Simulation summary

Be2SiGeP3Sb (P1) by PBEsol+SOC => V/N 18.5 Å3/atom